First-principles data

vacancy on the Si site near the interface of SiO2 on the polar faces of 4H-polytype SiC, model 4, 6.4 Å deep in 4H-SiC from interface 2, SiO2 on the (000-1) C face, 4-fold C-coordinated site by hybrid DFT (HSE06) (remark: one site in one model; the defect moves or rebonds away from this site; a broken-symmetry spin state; this method missed its lab check) => +1/0 CTL referenced to the 4H-SiC VBM 1.98 eV, +1/0 charge-transition level with respect to the 4H-SiC CBM, positive below it 1.15 eV, thermodynamic charge-state transition energy (+1/0) measured from the valence band top of amorphous SiO2 4.52 eV, separation between the amorphous SiO2 conduction-band edge and the +1/0 trap level, E_C − E_t 2.95 eV, 0/-1 CTL referenced to the 4H-SiC VBM 2.15 eV, 0/-1 charge-transition level with respect to the 4H-SiC CBM, positive below it 0.99 eV